Computed values

Crystal	Space group	Theory	Energy above hull (E_hull) [meV atom⁻¹]	Theoretical density [g/cm^3]	ΔH_f (incl. SOC) [eV/atom]
CoMgFrF6	Imma	r2SCAN+U	0.0	5.08	-2.971